{"formula": "amorphous SiO2 functionalized with 4.1 Si-CH3 groups per square nanometer", "case": "reaction MoOCl4 → MoOCl3* + Cl* (opening one of the surface's Si-O bonds), 1.45 nm² slab cell, gas phase at 10 Pa", "xc": "transition-state theory on ωB97M-V//r2SCAN+rVV10", "remark": "r2SCAN+rVV10 missed its lab check on sticking probabilities; a higher saddle may lie on the way; may include the release of crowding strain; one patch of a glass that a learned potential made; the product can fall back, so it assumes a further step that takes 1 s; the slab may have a lower form; with estimated vibrations", "log10 of net reaction events per site per second at 150 °C, disregarding competing reactions": -17.0, "log10 of net reaction events per site per second at 250 °C, disregarding competing reactions": -16.3, "log10 of net reaction events per site per second at 350 °C, disregarding competing reactions": -15.8, "log10 of net reaction events per site per second at 450 °C, disregarding competing reactions": -15.4}
{"formula": "gaseous NbF4Cl", "case": "name: chlorotetrafluoroniobium", "xc": "ωB97M-V//ωB97X-D3(BJ)", "Cl(3p) character of the hole left by vertical ionisation [%]": 86, "F(2p) character of the hole left by vertical ionisation [%]": 11, "RMS radius of the orbital vacated by vertical ionization [angstrom]": 1.4}
{"formula": "the reaction CHOH* → CH* + OH* on Al-terminated θ-CuAl2(001)", "xc": "r2SCAN+rVV10//rev-vdW-DF2", "remark": "not checked against measurements", "reaction energy relative to isolated adsorbed species, without coadsorbate interactions [eV]": -1.81}
{"formula": "ClF3 on the chlorinated rutile TiO2(110) surface carrying 2.6 terminal and 2.6 bridging Cl atoms per nm²", "case": "coverage 0.87 per nm², reacted: split into F2Cl (on Cl) and F (on Ti), 1 Cl-F bond opened", "xc": "rev-vdW-DF2//r2SCAN+rVV10", "remark": "not checked against measurements; depends on the slab's thickness; other products may be lower", "reaction energy for chemisorption from the gas, with reaction at the surface (negative = exothermic) [eV]": -1.45}
{"formula": "layered hexagonal (held flat) GaN with Lu on 16.7% of the cation sites", "case": "clamped to the wurtzite phase's (0001) plane at +2% biaxial strain, one quasi-random Ga40Lu8N48 cell", "xc": "PBEsol", "remark": "the same calculation in HSE06 missed its lab check", "calculated band-gap energy (counting any defect levels) [eV]": 1.35}
{"formula": "monoclinic HfO2", "case": "P_O, O site surrounded by 3 Hf atoms averaging 2.08 Å away, m_tot(q = +7) = 0 μB, m_tot(q = +6) = 1 μB", "xc": "HISS", "remark": "it has rearranged away from the named sites; one charge is never the lowest (negative U); an unsure charge correction; the host also self-traps holes; such values missed their lab check", "photoluminescence linewidth at 0 K for recombination of a valence-band hole with the defect in charge state +6 [eV]": 0.74}
{"formula": "bare Cu(111)", "case": "reaction SiMe2(nBu)(NMe2) → SiMe2(nBu)* + NMe2* (SiMe2(nBu)(NMe2) = butyl(dimethylamino)dimethylsilane), 1.48 nm² cell", "xc": "optB88-vdW//r2SCAN+rVV10", "remark": "not checked against measurements", "reaction energy from the separated reactants to the adsorbed products [eV]": -0.38}
{"formula": "Pt_2 cluster supported on a WS2 monolayer", "case": "most stable isomer lying flat on the surface", "xc": "r2SCAN+rVV10", "shortest Pt-Pt bond length in the cluster [angstrom]": 2.63, "shortest bond length to surface S [angstrom]": 2.15, "total Bader charge of the cluster [e]": -0.06, "cluster net spin magnetic moment from Hirshfeld analysis [Bohr magnetons]": 0.0, "adhesion energy of the cluster to the support, without cluster relaxation energy (positive = attractive) [eV]": 3.19}
{"formula": "gas-phase dissociation n-C3F7OCF=CF2⁻ → CF3CF2CFOCFCF2 + F⁻", "case": "parent molecule: perfluoro(propyl vinyl ether)", "xc": "ωB97M-V//ωB97X-D3(BJ)", "remark": "not checked against measurements", "energy change on dissociation at 0 K [eV]": 2.29}
{"formula": "molybdenite (MoS2)", "sg": "P63/mmc, No. 194", "case": "As_S", "xc": "DD-RSH-CAM", "remark": "may be too deep; this method missed its lab check", "(0/-1) acceptor level above the valence band [eV]": 0.14, "(0/-1) acceptor level below the conduction band [eV]": 1.33}
{"formula": "Ti5Si3", "sg": "P63/mcm, No. 193", "case": "Li_Si, element-rich limits at μ_i = μ_i(pure element) or where a vacancy formation energy reaches zero, other compounds neglected", "xc": "PBEsol on r2SCAN geometries", "remark": "not checked against measurements", "Li impurity formation energy in the Ti-rich limit, referenced to bulk Li [eV]": 1.46, "Li impurity formation energy in the Si-rich limit, referenced to bulk Li [eV]": 3.69}
{"formula": "α-AlF3(01-12) (CN = 5 site)", "case": "reaction Al* + N2H4(g) → Al(N2H4)* at a top Al atom (originally bonded to 5 F), surface area of 1.92 nm² per cell", "xc": "HSE06-D3(BJ)//r2SCAN+rVV10", "remark": "not checked against measurements", "ligand-uptake reaction energy [eV]": -2.43}
{"formula": "monoclinic (P21/c) HfO2 with La on 12.5% and Ge on 6.25% of cation sites and compensating vacancies on 3.12% of O sites", "case": "fully relaxed Hf26La4Ge2O62 supercell, one special quasi-random structure", "xc": "LDA", "mean strain-clamped static permittivity, electronic plus ionic": 19.1, "lowest principal static κ at fixed strain": 16.0, "middle principal static relative permittivity at fixed strain": 20.2, "maximum principal value of the clamped static dielectric tensor (constant strain)": 21.2}
{"formula": "Ru(tmm)(CO)3 adsorbed on Ru(0001)", "case": "tmm: trimethylenemethane", "xc": "detailed balance with unit sticking on RPBE//rev-vdW-DF2", "remark": "the same calculation in rev-vdW-DF2 missed its lab check on binding energies; some starts fell apart, so it may be short-lived", "log10(k_d/s⁻¹) for desorption at 200 °C": 6.5, "log10(k_d/s⁻¹) for desorption at 300 °C": 8.5, "log10(k_d/s⁻¹) for desorption at 400 °C": 9.9}
{"formula": "SiON wet-etch step in which HF2⁻ cleaves the Si-N bond of the model cluster Si(OSiH3)(NH2)2-NHSiH3 in water", "case": "microsolvated by 3 extra waters, 1 mol/L etchant, associative route", "xc": "ωB97M-V/SMD//B3LYP-D4", "remark": "this method missed its lab check; probably overstates the barrier, as another protonated group would leave first; ωB97M-V's Si-N barriers are far below those from measured etch rates", "largest free energy barrier at 25 °C measured from the reactants or any preceding minimum [kJ mol⁻¹]": 86.9, "per-bond log10 TST rate (rate in s⁻¹) for 1 M etchant at T = 25 °C": -2.4, "log10 of the dilute-limit bimolecular TST rate constant per bond in M⁻¹ s⁻¹ at 25 °C": 3.7}
{"formula": "bare Mo(110) substrate", "case": "ordered monolayer of the carboxylic acid C12H24O3 (R-COOH → RCOO* + ½ H2, R = 11-hydroxyundecyl), grafting density 3.58 molecules/nm², 1 per simulation cell", "xc": "optB88-vdW on rev-vdW-DF2 geometries", "remark": "not checked against measurements; a carboxylate has bent over, and binds through its carbon too", "ΔE_rxn per molecule (vs uncoated surface + gas, negative if favourable) [eV]": -3.73}
{"formula": "(111)-oriented TiN with O on every N site of the next growth layer and H attached to one of every three such O atoms", "case": "intact adsorbed ZrCl4, surface coverage 1.08 nm⁻²", "xc": "r2SCAN on r2SCAN+rVV10 geometries", "remark": "an idealized termination", "work function of the adsorbate-covered surface [eV]": 5.60}
{"formula": "clean Si(001)-(2×1) with one As atom in the nearest equivalent top-layer site not bonded to the reaction site", "case": "reaction PH3(g) → PH2* + H* (dissociative adsorption) at the two atoms of one dimer (bare Si and bare Si), A = 2.36 nm² per surface cell", "xc": "RPBE//r2SCAN+rVV10", "remark": "r2SCAN+rVV10 missed its lab check on barriers", "E_TS relative to separated reactants [eV]": -0.03, "reverse activation barrier E_a(rev) [eV]": 1.79}
{"formula": "gaseous W(NO)⁻", "case": "triplet, anion of: nitrosyltungsten", "xc": "PBE0-D3(BJ)//ωB97X-D3(BJ)", "remark": "the singlet is spin-contaminated, so the true gap is probably about twice this; a ground state's spin is unsure", "singlet–triplet electronic energy gap (E_S − E_T) [eV]": 0.42}
{"formula": "breaking of the germanium-germanium bond in Ge(GeH3)(OH)2-GeH3 (a molecular model of germanium) by the NH2O⁻ ion in water", "case": "microsolvated by 3 extra waters, 1 mol/L etchant, associative route", "xc": "B3LYP-D4/C-PCM", "remark": "this method missed its lab check; ωB97M-V's barriers for Ge and SiGe are far above those from measured etch rates", "Gibbs free energy rise ΔG (25 °C, between the two barrier-defining points of ωB97M-V) [kJ mol⁻¹]": 83.4}
{"formula": "MgO", "sg": "Fm-3m, No. 225", "case": "V_Mg, ground-state structure at each charge state q", "xc": "DD-r2SCAN", "remark": "the supercell may bias an open shell's anisotropy; not checked against measurements", "lowest (most negative or least positive) strain derivative of the formation energy among defect orientations, (001) biaxial tension, charge state -1, Fermi level at the valence band maximum [meV/%]": -71, "largest (most positive) strain derivative of the formation energy among defect orientations, (001) biaxial tension, charge state -1, Fermi level at the valence band maximum [meV/%]": -38, "lowest slope of formation energy vs. tensile strain among defect orientations, uniaxial stress along [110], charge -1, Fermi level at the valence band maximum [meV/%]": -33, "formation energy change per unit tensile strain under [110] uniaxial stress, highest value over orientations, q = -1, E_F at the valence band maximum [meV/%]": -18}
{"formula": "wz-Al0.75Sc0.25N containing substitutional C and O at anion-site fractions of 4.17% and 4.17%, respectively", "case": "single-domain, fully relaxed Al36Sc12C2N44O2 supercell, one special quasi-random structure", "xc": "HSE06", "remark": "not checked against measurements", "e33 [C m⁻²]": 2.52, "e31 [C m⁻²]": -0.80, "e15 [C m⁻²]": -0.24, "effective e31 of a clamped film [C m⁻²]": -2.17}
{"formula": "single Ni vacancy in amorphous Ni50Ta50", "case": "mean of the per-site values", "xc": "RPBE on r2SCAN geometries", "remark": "not checked against measurements; a learned potential made the glass; only 2 sites gave a value; sites were chosen for an easy hop of the host's atom", "E_f (vs. bulk Ni) [eV]": 1.18}
{"formula": "isolated neutral S–Hg diatomic system", "case": "vs. E_cm, classical scattering on the repulsive part of V(r), lowest state found", "xc": "scalar-relativistic LDA", "remark": "not checked against measurements", "σ_m at 100 eV [Å²]": 4.15, "σ_m at 300 eV [Å²]": 2.62, "σ_m at 1000 eV [Å²]": 1.44, "σ_m at 3000 eV [Å²]": 0.731}
{"formula": "AlN(0001) with 0.75 ML OH and 0.25 ML H2O on the top-layer Al atoms", "case": "band of the O-H stretch of weakly hydrogen-bonded OH bonded to Al (the lower in wavenumber of 2 such; 5 modes per cell), in-plane cell area of 1.0 nm²", "xc": "PBEsol", "remark": "not checked against measurements; the slab has an unscreened polarization field; rough, from few k-points", "per-cell infrared absorption intensity summed over x and y in the surface plane [km/mol]": 1200}
{"formula": "gaseous CuCp(PF3)", "case": "name: (cyclopentadienyl)(trifluorophosphine)copper", "xc": "ωB97X-D3(BJ)", "Hirshfeld charge on Cu [e]": 0.34, "Hirshfeld charge of the cyclopentadienyl ligand [e]": -0.35, "Hirshfeld charge on coordinated phosphorus trifluoride [e]": 0.00}
{"formula": "V_OH defect (one H inside an O vacancy) in a-In-Ga-Zn-O with In:Ga:Zn = 4:1:1", "case": "H bound to Ga/In at 1.65/2.09 Å, q = +1, no O closer to H than the one at 2.64 Å", "xc": "r²SCAN", "remark": "a learned potential made the glass; this method's wavenumbers just missed their lab check", "maximum harmonic vibrational wavenumber of H [cm⁻¹]": 1566, "Bader atomic charge of H [e]": -0.48}
{"formula": "the reaction SiN(CH3)2* → N(CH3)2* + Si* on Si-terminated PtSi(011) (axes b < a < c)", "xc": "RPBE//rev-vdW-DF2", "remark": "not checked against measurements", "reaction energy relative to isolated adsorbed species, without coadsorbate interactions [eV]": -0.33}
{"formula": "the gas-phase dissociation SiMe2(OSiMe3)2 → (CH3)2SiOSi(CH3)2OSi(CH3)3 + CH3", "case": "parent molecule: octamethyltrisiloxane", "xc": "r2SCAN-D4//ωB97X-D3(BJ)", "remark": "not checked against measurements", "energy required to break the bond at T = 0 K [eV]": 3.67}
{"formula": "GaN(11-20) clean surface", "case": "reaction Sc (adatom) + Ga (top layer) → Sc (top layer) + Ga (adatom) (an adatom's exchange into the top layer), A = 1.14 nm² per surface cell", "xc": "HSE06-D3(BJ)//r2SCAN+rVV10", "remark": "not checked against measurements", "barrier height with respect to an intermediate [eV]": 0.16, "reverse activation barrier E_a(rev) [eV]": 2.03}
{"formula": "the reaction SiHCl2* → SiCl2* + H* on Ir(111)", "xc": "RPBE//rev-vdW-DF2", "remark": "the saddle is mainly another motion than the bond's breaking", "forward activation barrier from the adsorbed reactant [eV]": 0.07}
{"formula": "additional lanthanum atom in the amorphous SiO2 matrix", "case": "charge state q = +2, electron chemical potential at midgap, average over the cells' most stable sites", "xc": "r2SCAN+rVV10 on r2SCAN geometries", "remark": "not checked against measurements; a learned potential made the glass; charge or spin leaves the guest in some cells", "E_sol vs. bulk La [eV]": -1.03, "solution energy relative to a free lanthanum atom [eV]": -5.24}